{"compound": "Ir2 Ni1 Pd1", "space_group": "R-3m", "system": "(11-20) surface plane, 8.1 Å thick layer", "method": "SOGGA", "WF [eV]": 4.9}
{"compound": "C1 Ge4", "space_group": "C2/m", "system": "(110) surface plane, 7.2 Å thick layer", "method": "PBEsol", "WF [eV]": 4.3}
{"compound": "Ag1 Au1 Ga1 Sc1", "space_group": "F-43m", "system": "(110) surface plane, 6.9 Å thick layer", "method": "TM", "remark": "doubtful: the cells may differ in a second way, such as a distortion that only some of them made, so their differences needn't come from the stated change", "WF [eV]": 4.2}
{"compound": "Au4 Cu1 Ga1", "space_group": "Cmmm", "system": "(010) surface plane, 10.9 Å thick layer", "method": "HSE06", "WF [eV]": 4.9}
{"compound": "IrNi3Se8", "space_group": "P-3m1", "system": "sheet, 3 layers", "method": "vdW-DF-cx", "WF [eV]": 5.2}
{"compound": "rutile-type palladium(II) fluoride", "system": "(001) surface plane, 5.2 Å thick layer", "method": "r²SCAN", "WF [eV]": 5.5}
{"compound": "C2 Ga1 Ge1 Ta4", "space_group": "P-6m2", "system": "(11-20) surface plane, 4.7 Å thick layer", "method": "PBEsol", "remark": "doubtful: the k-mesh, or the interpolation on it, may be too coarse", "WF [eV]": 4.1}
{"compound": "CaAuAl2", "space_group": "Cmcm", "system": "(001) surface, 3.5 Å film", "method": "r²SCAN", "WF [eV]": 3.9}